Simulation summary

Sc$_{2}$BiTe (space group #194)
functional: r2SCAN, Reuss's bound at 300 K
Reuss bulk modulus K$_{R}$ at 300 K (r2SCAN): 62.0 GPa

Co$_{2}$MnO$_{5}$(OH) (space group #31)
functional: r2SCAN, Reuss's bound at 300 K
Reuss bulk modulus K$_{R}$ at 300 K (r2SCAN): 211.6 GPa